DFT results

Q: What does vdW-DF2 give for Ga2Al2SnO8 (C2/m, #12) (-1% biaxial strain in the (001) plane) (remark: doubtful)?
A: The hole mass (harmonic mean over directions) is 2.857 m_e.

Task: estimate the DFT (PBEsol) result for Sn2TiSiO8 (Cmm2) (remark: without LO-TO splitting).
Answer: highest zone-center phonon frequency 794 cm⁻¹

Task: estimate the DFT-LDA result for Cd2MnSeTe2 (Imm2, #44) (-3% biaxial strain in the (001) plane).
Answer: net magnetic moment 0.83 μB per atom

Task: estimate the r2SCAN meta-GGA result for ordered Ba0.5Sr0.5TiO3 (Cm, #8) (+3% biaxial strain in the (001) plane).
Answer: computed band gap 2.78 eV
In the lab, Ba0.5Sr0.5TiO3 (alloy, Pm-3m) shows an optical gap of 3.2 eV (film, spin-coated at 8000 rpm on Si(100), annealed 850 C, reflectance Tauc plot).

Task: estimate the LAK result for a 2D sheet of HgPSeS2 (on the lattice of HgSbSeS2).
Answer: ionization potential 6.44 eV

Q: What does DFT-LDA give for CdMnS2 (Cm, #8) (-1.6% uniaxial strain along [010])?
A: The net magnetic moment is 0.00 μB per atom.

Task: estimate the DFT (PBEsol) result for MnCu (R-3m, #166) (remark: doubtful).
Answer: computed band gap 0.00 eV

Q: What does DFT (PBE) give for cubic barium metatitanate (Pm-3m, #221) (-3% biaxial strain in the (110) plane)?
A: The hole mass (harmonic mean over directions) is 1.125 m_e, the energy relative to the unstrained cell is 28.88 meV/atom and the mean in-plane stress, positive in tension is -12.47 GPa.